Calculated properties

| crystal | symmetry | functional | density [g/cm³] | mean distance to the nearest neighbour [Å] | lattice constant a [Å] | lattice constant c [Å] | mean distance from O to its 4 nearest neighbours [Å] | mean distance from S to its 4 nearest neighbours [Å] |
|---|---|---|---|---|---|---|---|---|
| Pu4SO3F4 | I-42m, tetragonal | DFT-PBEsol | 9.983 | 2.383 | 5.734 | 11.46 | 2.349 | 2.529 |